DFT results

* ordered Hf$_{0.25}$Zr$_{0.75}$ in P6$_{3}$/mmc: DFT (r2SCAN) shear modulus 46.7 GPa, Young's modulus 121 GPa, Poisson ratio 0.30, density 8.08 g/cm³, hydrostatic bulk modulus 98.9 GPa, universal anisotropy index 0.07
* BaFe2Al3 in Cmcm: DFT (r2SCAN) mean Bader charge (Ba) 1.09 e, mean Bader charge (Fe) -1.24 e, mean Bader charge (Al) 0.46 e
* NaPuVCl$_{6}$ in P$\bar{3}$1c: r2SCAN+U+rVV10 sizes of spin moments (with spin-orbit coupling, Pu) 4.55 μB, sizes of spin moments (with spin-orbit coupling, V) 2.48 μB, net spin moment (with spin-orbit coupling) 3.00 μB per formula unit
* La2AgAl2 in C2/m: DFT (r2SCAN) nearest neighbours (Al–Al) 2.65 Å, nearest neighbours (Ag–Al) 2.72 Å, nearest neighbours (La–Al) 3.26 Å, nearest neighbours (La–Ag) 3.28 Å
* Mo$_{12}$PtSi$_{3}$ in Pmmm: DFT (r2SCAN) electrons per atom (filled shells, Mo 4d) 5.3, band centre from the Fermi level (filled shells, Mo 4d) -3.02 eV, electrons per atom (filled shells, Pt 5d) 8.7, band centre from the Fermi level (filled shells, Pt 5d) -4.54 eV, electrons per atom (filled shells, Si 3p) 2.8, band centre from the Fermi level (filled shells, Si 3p) -4.36 eV
* Li$_{2}$Tl$_{2}$PuS$_{4}$ in C2/m: r2SCAN shifted to the HSE06 gap theoretical onset above band gap 0.62 eV, onset of direct absorption at 10 per μm 2.25 eV, direct absorption at 589 nm 9.5 per μm, efficiency of an ideal solar cell 0.5 μm thick by direct absorption 15.4 %
* AcVAsO$_{6}$ in P312: r2SCAN+U electron density of states mass 12 m_e, effective density of conduction states at 300 K 1e+21 per cm³, distance to the next conduction band of its spin 0.01 eV, hole mass 6.1 m_e, hole density of states mass 6.0 m_e, effective density of valence states at 300 K 3.7e+20 per cm³
* K2NpF8 in I4/mmm: r2SCAN shifted to the HSE06 gap onset of direct absorption at 1 per μm 4.84 eV, theoretical onset above band gap 1.55 eV, onset of direct absorption at 10 per μm 4.96 eV, direct absorption at 589 nm 0.00 per μm, efficiency of an ideal solar cell 0.5 μm thick by direct absorption 0.1 %